Crystal; Space group; Case; Functional; Computed band gap [eV]
AgIn2Te3I; Cm; (010) surface, 11.1 Å film; AM05; 0.73
Si2CSn; Ama2, no. 40; -; LDA+SOC; 0.00
Mg2PdAl(0001) slab; P63/mmc, no. 194; 4.3 Å thin film; HSE06 hybrid DFT; 0.00
AuCoS2(11-20) slab; P63/mmc, no. 194; 5.0 Å thin film; HSEsol; 0.57
Ca2PdAu; -; (010) thin film, roughly 9 angstroms thick, using the ordered phase's crystallographic axes, outermost gold atoms replaced by zinc; HSE06 hybrid DFT; 0.00
SrRuRhP2(100) slab; I-4m2, no. 119; 3.9 Å thin film; HSE06 hybrid DFT; 0.00
Rb4HfTe4(110) slab; I-42m, no. 121; 15.7 Å thin film; HSE06 hybrid DFT; 2.95
Ni2AuSn4(11-20) slab; R-3m, no. 166; 10.5 Å thin film; HSE06 hybrid DFT; 0.00
NbAu2Ag(11-20) slab; R3m, no. 160; 8.7 Å thin film; HSE06 hybrid DFT; 0.00
SrSeO3(100) slab; P21/m, no. 11; 12.6 Å thin film; HSE06 hybrid DFT; 5.28
Al2B2N3As; Cm, no. 8; -; HSE06 hybrid DFT; 0.00
SrLaIr2Ge4(010) slab; Amm2, no. 38; 8.8 Å thin film; optB88-vdW; 0.00